Crystal, Case, Theory, Remark, Result
"heavily indium-doped GaN (P63mc, 6.25% of the gallium replaced, 2.7×10²¹ dopant atoms/cm³)", "periodic charge-neutral doping, pristine r2SCAN lattice constants, SOC not included", HSE06 on r2SCAN geometries, not checked against measurements, number of free carriers per dopant atom in the host bands 0.00; calculated bandgap of the undoped material 3.199 eV; calculated occupied–unoccupied gap of the doped cell on the sampled k-grid 3.058 eV
α-Ga2O3:Mo (R-3c) with 1.56% of Ga replaced by Mo (6.5 × 10^20 cm^-3), "periodic charge-neutral doping, pristine r2SCAN lattice constants, SOC not included", TASK on r2SCAN geometries, not checked against measurements; one dopant per cell can't show mixed charge states, number of free carriers per dopant atom in the host bands 0.00